{"compound": "Mg6SeTe5", "space_group": "C2/m, #12", "system": "applied [001]–[010] shear of +3.6%", "method": "HSE06", "computed VBM–CBM gap [eV]": 0.99}
{"compound": "Hf2CoAl3", "space_group": "P63/mmc", "method": "rSCAN", "N(E) within ~0.4 eV of EF [states/eV per atom]": 0.603, "spin polarisation of the electronic states near the Fermi level [%]": 20.50, "maximum spin magnetic moment on a single atom [μ_B]": 1.113}